First-principles data

## BaCa3Sb2O (space group I4mm)
HSE06 results
formation enthalpy: -1.75 eV/atom

## Y3AlN (space group Cmcm), (110) face, 10.2 Å thick film
r²SCAN results
E_vac − E_F: 2.76 eV